According to PBEsol+D3(BJ), orthorhombic SnSr4SiO8 [F222, no. 22] (remark: doubtful: it includes the strain energy of another functional's geometry) has an energy of mixing from Sr2SiO4 and Sr2SnO4 in the Fddd structure of 21.83 meV/atom.